Computed values

Q: What does LAK on r²SCAN geometries give for a Ga atom (bonded to 3 O and 1 H; to 4 O without the defect; 1.70 Å from the defect) at an O vacancy holding one H (charge -1; as H on metal; the missing O was bonded to 1 Ga and 2 Zn; nearest metals Zn at 1.8 Å, Zn at 2.5 Å, Ga at 2.7 Å, Zn at 3.4 Å and Ga at 3.8 Å) in amorphous InGaZnO4 of low density (5.53 g/cm³) (remark: such values missed their lab check; a learned potential made the glass; metals trap two of the electrons, and in HSE06 such forms are almost never as stable as charge +1)?
A: The gallium-71 quadrupolar coupling C_Q is 19.5 MHz.